First-principles data

Crystal, Space group, System, Functional, Remark, Result
YPtGe₂, "Immm, No. 71", r2SCAN-optimized geometry with lattice parameters a < b < c, r²SCAN + Boltzmann transport with a constant mean free path, this method missed its lab check; so anisotropic that a polycrystal's value can lie far from the mean, "ordinary low-field Hall coefficient RH for B ∥ a at 295 K (negative for electrons) 1.74 ×10⁻¹⁰ m³/C; ordinary low-field Hall coefficient RH for B ∥ b at 295 K (negative for electrons) 2.37 ×10⁻¹⁰ m³/C; ordinary Hall coefficient R0 in the low-field limit (T = 295 K, H ∥ c, negative for electrons) 7.36 ×10⁻¹⁰ m³/C; orientation-averaged normal Hall coefficient at 295 K (low field, negative for n-type conduction) 3.82 ×10⁻¹⁰ m³/C"
Li₂Sn₅, "P4/mbm, No. 127", relaxed using the r2SCAN functional, r²SCAN + SOC + Boltzmann transport with a constant relaxation time, the same calculation in r2SCAN missed its lab check on Hall coefficients for a constant mean free path; a component's sign depends on the scattering that is assumed, "ordinary low-field Hall coefficient RH for B ∥ a at 295 K (negative for electrons) 0.386 ×10⁻¹⁰ m³/C; ordinary Hall coefficient R0 in the low-field limit (T = 295 K, H ∥ c, negative for electrons) 0.210 ×10⁻¹⁰ m³/C; orientation-averaged normal Hall coefficient at 295 K (low field, negative for n-type conduction) 0.327 ×10⁻¹⁰ m³/C"